DFT results

| formula | system | functional | remark | result |
|---|---|---|---|---|
| WS2 | recoiling W atom, 2H polytype, bonded to 6 S, 150-atom cell at 0 K, at r2SCAN+rVV10's lattice, kicked about 3° off the line of one of its bonds, towards that neighbour, 3° from pointing at a bonded neighbour, 130° from the c axis, on a line that passes 0.1 Å from the S atom 2.4 Å ahead | r2SCAN molecular dynamics | not checked against measurements | threshold displacement energy (for any lasting damage) 26.0 eV; threshold displacement energy (for a Frenkel pair, not necessarily of the struck atom) 26.0 eV |
| AlF3 | recoiling F atom, α-AlF3 structure, bonded to 2 Al, 176-atom cell at 0 K, kicked along [-0.58 -0.37 0.94 1], 82° from pointing at a bonded neighbour, on a line that passes 0.9 Å from the F atom 2.8 Å ahead | r2SCAN molecular dynamics | not checked against measurements | threshold displacement energy (for any lasting damage) 18.0 eV; threshold displacement energy (for a Frenkel pair, not necessarily of the struck atom) 18.0 eV |
| molybdenum disulphide | recoiling Mo atom, polytype 2H, knock-on atom with 6 bonds to S, 150-atom box at 0 K, r2SCAN+rVV10 cell parameters, knock-on direction roughly 3° from [$\bar{1}$010] and 38° away from heading toward a bonded neighbor, S atom 1.9 Å ahead lying 1.5 Å off the launch axis | r2SCAN molecular dynamics | not checked against measurements | threshold displacement energy (for any lasting damage) 41.0 eV |
| IGZO | recoiling O atom, layered Ga/Zn-ordered phase, axes b < a < c, first shell 2 Ga and 2 Zn, N = 182, 0 K, initial velocity along [0.39 -1 -0.17], 62° from the nearest neighbour bond, O atom 4.2 Å along the track at 0.5 Å impact parameter | r2SCAN molecular dynamics | this method missed its lab check in oxides; may be off, as a trajectory didn't conserve energy well; may depend on the k-points and the cell's size | threshold displacement energy (for any lasting damage) 13.7 eV; threshold displacement energy (for a Frenkel pair, not necessarily of the struck atom) 13.7 eV |